Calculated properties

clean Si(100)-p(2×2) with buckled dimers, O atom (bonded to C, and to Si of the surface; O-C 1.20 Å, O-surface Si 1.95 Å) of intact adsorbed W(CO)6, surface concentration Γ = 0.85 nm⁻² by PBEsol ΔSCF on r²SCAN+rVV10 geometries (remark: its lab check passed, but had no case like this; at best metastable, as a reacted form is lower; less sure, as electrons probably drifted into a level that the hole pulls down) -> O 1s core ionization energy (relative to the vacuum level of the surface with no adsorbate, calibrated using one experimental peak) 538.66 eV
adsorbed Ru monomer on the clean (001) surface of beta-Mo2N by r²SCAN+rVV10 (remark: this method missed its lab check on metal adatoms; the slab's magnetism may be an artefact) -> adatom adsorption energy, E_ads = E(slab+atom) − E(slab) − E(atom) -5.027 eV
Si(CH3)3(OC(CH3)(CHC(CH3)(O))) adsorbed on Ir(111) by RPBE//rev-vdW-DF2 (remark: the same calculation in rev-vdW-DF2 missed its lab check) -> Ead (negative = bound) 0.27 eV, formation energy referenced to gas-phase CH4, H2O, SiH4 and H2 7.34 eV
gas-phase reaction Mo(SiMe3)F5 → MoF5 + SiMe3 by r²SCAN-D4//PBE0-D3(BJ) (remark: not checked against measurements) -> enthalpy of bond dissociation at 298 K 147.5 kJ mol⁻¹